First-principles data

low-cristobalite SiO2(101) carrying 4.9 surface-bound NH2 species per nm², aniline adsorbed, 1.63 nm² surface unit cell | transition-state theory on rev-vdW-DF2//r²SCAN+rVV10 (remark: not checked against measurements; the slab has a lower form; the surface is metastable, as it has a lower form) | kB T² d ln k_des/dT for molecular desorption at 250 °C: 0.54 eV | log10 of the first-order rate constant for molecular desorption in s⁻¹ at 150 °C: 10.5 | log10 of the first-order rate constant for molecular desorption in s⁻¹ at 250 °C: 11.8 | log10 of the first-order rate constant for molecular desorption in s⁻¹ at 350 °C: 12.6
Cu2O(100) model of the Cu native oxide, with 5.6 bridging OH sites per nm², methoxo(methyl)bis(methylcyclopentadienyl)hafnium adsorbed, 1.43 nm² surface unit cell | transition-state theory on rev-vdW-DF2//r²SCAN+rVV10 (remark: not checked against measurements) | kB T² d ln k_des/dT for molecular desorption at 250 °C: 0.83 eV | log10 of the first-order rate constant for molecular desorption in s⁻¹ at 150 °C: 9.6 | log10 of the first-order rate constant for molecular desorption in s⁻¹ at 250 °C: 11.6 | log10 of the first-order rate constant for molecular desorption in s⁻¹ at 350 °C: 12.8
OH-terminated amorphous HfO2 (6.7 OH nm⁻²), MoO2Cl2 adsorbed on a full inhibitor layer of (dimethylamino)trimethylsilane (bound by SiMe3(NMe2) + H* → SiC3H9* + C2H7N; 2.5 per nm²), 1.19 nm² surface unit cell | transition-state theory on HSE06-D3(BJ)//r²SCAN+rVV10 (remark: not checked against measurements; one patch of a glass that a learned potential made; with estimated vibrations) | kB T² d ln k_des/dT for molecular desorption at 400 °C: 1.38 eV | log10 of the first-order rate constant for molecular desorption in s⁻¹ at 250 °C: 4.5 | log10 of the first-order rate constant for molecular desorption in s⁻¹ at 400 °C: 7.5 | log10 of the first-order rate constant for molecular desorption in s⁻¹ at 550 °C: 9.4
hydroxylated m-ZrO2(-111) surface (4.5 bridging OH/nm²), bis(ethylcyclopentadienyl)ruthenium adsorbed, 1.33 nm² surface unit cell | transition-state theory on optB88-vdW//r²SCAN+rVV10 (remark: not checked against measurements) | kB T² d ln k_des/dT for molecular desorption at 250 °C: 1.03 eV | log10 of the first-order rate constant for molecular desorption in s⁻¹ at 150 °C: 5.5 | log10 of the first-order rate constant for molecular desorption in s⁻¹ at 250 °C: 7.9 | log10 of the first-order rate constant for molecular desorption in s⁻¹ at 350 °C: 9.4 | log10 of the first-order rate constant for molecular desorption in s⁻¹ at 450 °C: 10.6
bare Mo(110) slab, MoCl5 adsorbed on a full inhibitor layer of 1-hexyne (bound by BuCCH → C6H9* + ½ H2; 5.9 per nm²), less one molecule per cell,, 1.54 nm² surface unit cell | transition-state theory on r²SCAN+rVV10 (remark: not checked against measurements; it binds more strongly between the inhibitors; the adsorbed precursor is ionized, so this holds only at about one per cell; with estimated vibrations) | kB T² d ln k_des/dT for molecular desorption at 400 °C: 1.26 eV | log10 A (s⁻¹), molecular desorption, 400 °C: 16.8 | log10 of the first-order rate constant for molecular desorption in s⁻¹ at 250 °C: 4.7 | log10 of the first-order rate constant for molecular desorption in s⁻¹ at 400 °C: 7.4 | log10 of the first-order rate constant for molecular desorption in s⁻¹ at 550 °C: 9.1
unpassivated a-Al2O3 slab without adsorbates, MoF6 adsorbed, 1.11 nm² surface unit cell | transition-state theory on ωB97M-V//r²SCAN+rVV10 (remark: not checked against measurements; one patch of a glass that a learned potential made; the adsorbed molecule has a nearly broken bond) | kB T² d ln k_des/dT for molecular desorption at 250 °C: 2.41 eV | log10 of the first-order rate constant for molecular desorption in s⁻¹ at 150 °C: -10.8 | log10 of the first-order rate constant for molecular desorption in s⁻¹ at 250 °C: -5.3 | log10 of the first-order rate constant for molecular desorption in s⁻¹ at 350 °C: -1.5 | log10 of the first-order rate constant for molecular desorption in s⁻¹ at 450 °C: 1.1
bare Cu(111) slab, MoCl5 adsorbed on a full inhibitor layer of pyridine (bound by pyridine → C5H4N* + ½ H2; 4.7 per nm²), less one molecule per cell,, 1.48 nm² surface unit cell | transition-state theory on rev-vdW-DF2//r²SCAN+rVV10 (remark: not checked against measurements; with estimated vibrations) | kB T² d ln k_des/dT for molecular desorption at 400 °C: 2.53 eV | log10 of the first-order rate constant for molecular desorption in s⁻¹ at 250 °C: -6.7 | log10 of the first-order rate constant for molecular desorption in s⁻¹ at 400 °C: -1.2 | log10 of the first-order rate constant for molecular desorption in s⁻¹ at 550 °C: 2.2
bare W(110) slab, MoF6 adsorbed on a full inhibitor layer of acetylacetone (enol) (bound by Hacac → C5H7O2* + ½ H2; 2.7 per nm²), 1.48 nm² surface unit cell | transition-state theory on r²SCAN+rVV10 (remark: not checked against measurements; each molecule is taken to wait as the bound ion; it binds more strongly between the inhibitors; the adsorbed precursor is ionized, so this holds only at about one per cell; with estimated vibrations) | kB T² d ln k_des/dT for molecular desorption at 400 °C: 1.28 eV | log10 A (s⁻¹), molecular desorption, 400 °C: 15.3 | log10 of the first-order rate constant for molecular desorption in s⁻¹ at 250 °C: 3.0 | log10 of the first-order rate constant for molecular desorption in s⁻¹ at 400 °C: 5.7 | log10 of the first-order rate constant for molecular desorption in s⁻¹ at 550 °C: 7.5
bare TiN(100) surface, bis(cyclopentadienyl)dihydridomolybdenum adsorbed on a full inhibitor layer of bis(dimethylamino)dimethylsilane (bound by SiMe2(NMe2)2 → SiC4H12N* + C2H6N*; 1.1 per nm²), less one molecule per cell,, 1.78 nm² surface unit cell | transition-state theory on r²SCAN+rVV10 (remark: not checked against measurements; with estimated vibrations) | kB T² d ln k_des/dT for molecular desorption at 250 °C: 2.10 eV | log10 A (s⁻¹), molecular desorption, 250 °C: 17.8 | log10 of the first-order rate constant for molecular desorption in s⁻¹ at 150 °C: -7.1 | log10 of the first-order rate constant for molecular desorption in s⁻¹ at 250 °C: -2.3 | log10 of the first-order rate constant for molecular desorption in s⁻¹ at 350 °C: 0.9
bare Pt(111), HfCl4 adsorbed on a full inhibitor layer of aniline (bound by aniline → aniline*; 1.8 per nm²), less one molecule per cell,, 1.67 nm² cell | transition-state theory on rev-vdW-DF2//r²SCAN+rVV10 (remark: not checked against measurements; with estimated vibrations) | kB T² d ln k_des/dT for molecular desorption at 250 °C: 2.16 eV | log10 of the first-order rate constant for molecular desorption in s⁻¹ at 150 °C: -8.6 | log10 of the first-order rate constant for molecular desorption in s⁻¹ at 250 °C: -3.6 | log10 of the first-order rate constant for molecular desorption in s⁻¹ at 350 °C: -0.3
bare Ru(0001) slab, tricarbonyl(1,3-cyclohexadiene)ruthenium adsorbed on a full inhibitor layer of trimethoxy(propyl)silane (bound by Si(nPr)(OMe)3 → SiC6H15O3* + ½ H2; 1.9 per nm²), less one molecule per cell,, 1.57 nm² surface unit cell | transition-state theory on optB88-vdW//r²SCAN+rVV10 (remark: not checked against measurements; with estimated vibrations) | kB T² d ln k_des/dT for molecular desorption at 250 °C: 1.08 eV | log10 of the first-order rate constant for molecular desorption in s⁻¹ at 150 °C: 5.2 | log10 of the first-order rate constant for molecular desorption in s⁻¹ at 250 °C: 7.6 | log10 of the first-order rate constant for molecular desorption in s⁻¹ at 350 °C: 9.3
W native oxide, modeled as a-WO3 with 4.1 OH/nm², butylphosphonic acid adsorbed, 1.46 nm² surface unit cell | transition-state theory on HSE06-D3(BJ)//r²SCAN+rVV10 (remark: not checked against measurements; one patch of a glass that a learned potential made) | kB T² d ln k_des/dT for molecular desorption at 250 °C: 1.61 eV | log10 of the first-order rate constant for molecular desorption in s⁻¹ at 150 °C: 0.6 | log10 of the first-order rate constant for molecular desorption in s⁻¹ at 250 °C: 4.3 | log10 of the first-order rate constant for molecular desorption in s⁻¹ at 350 °C: 6.8 | log10 of the first-order rate constant for molecular desorption in s⁻¹ at 450 °C: 8.6